## (0 0 1)-oriented Be2 Mn1 O10 Si2 Y2 surface (space group #14)
r2SCAN+U results
ionization potential: 4.6 eV

## Br2 Fe3 Ge1 Mn1 Te2 (space group #156)
DFT (r2SCAN) results
calculated band-gap energy: 0.0 eV